Simulation summary

ordered MgS₀.₅Se₀.₅ [P4/mmm], -0.75% strain applied along the [110] axis | PBE | CBM effective mass: 0.31 m₀
cubic BaTiO₃ [Pm-3m], +1% strain applied along the [110] axis | PW91+U | CBM effective mass: 0.67 m₀ [lab value: unstrained BaTiO3 (P4mm): electron mass 6.5 m_e]
4H-SiC [P63mc], +3% biaxial strain in the (0001) plane | TASK | CBM effective mass: 0.32 m₀ [lab value: unstrained SiC (4H, P63mc): electron mass 0.36 m_e (300 K)]
InAl₅N₆ [Cm], -0.5% strain applied along the [100] axis | PBEsol | CBM effective mass: 0.29 m₀
SnGe2O6 [C2] | PBE | CBM effective mass: 0.41 m₀
In2GeSiO7 [Cm], -1% biaxial strain in the (010) plane | r2SCAN | CBM effective mass: 0.32 m₀
SnSi₅C₆ [P3m1] | PBE | CBM effective mass: 0.45 m₀
Cu4Cl3Br [P3m1] | r2SCAN+D3(BJ) | CBM effective mass: 0.25 m₀
MoCl₆ [Im-3m] | rev-vdW-DF2 | CBM effective mass: 2.14 m₀
ordered Hf₀.₂₅Zr₀.₇₅O₂ [P-42m] | r2SCAN+D3(BJ) | CBM effective mass: 0.85 m₀
SiO₂ [Pna2₁], +3% (001) biaxial strain | PBE | CBM effective mass: 0.56 m₀ [lab value: SiO2 (amorphous): electron mass 0.5 m_e (film, tunnelling effective mass, thermally grown thin oxide, Fowler-Nordheim tunnelling)]
AgCuCl2 [P3m1] | LDA | CBM effective mass: 0.18 m₀
Sn₂GeSi₃N₈ [C2], -1.6% (001) biaxial strain | PBE | CBM effective mass: 0.29 m₀
h-BN [P63/mmc] | r2SCAN+rVV10 | CBM effective mass: 0.54 m₀
SnHfSiO6 [P2], +3% uniaxial strain along [010], other dimensions held | LDA | CBM effective mass: 0.80 m₀
Cd₂ZnF₆ [P-3m1] | LDA (VWN) | CBM effective mass: 0.37 m₀